First-principles data

crystal, system, method, remark, Q_Bader of C (ground state) [e], "Bader charge on C in the core-hole state, including the charge of the hole [e]", "screening electrons gained by the adsorbate with the core hole (Bader count, which overstates charge transfer)"
OH-terminated α-cristobalite SiO2(101) bearing 4.9 single Si–OH groups per square nanometer, "C atom (in C3H9O4Si; bonded to 3 H and C) of the adsorbed product of the step O-SiHMe(OEt)* + O3 → O-SiMe(OEt)(OOOH)* (earlier: SiHMe(OEt)2 binds at O-H and loses OEt as EtOH), at a coverage of 0.61/nm²", r2SCAN on r2SCAN+rVV10 geometries, the product may have lower forms, 0.01, -1.08, 0.06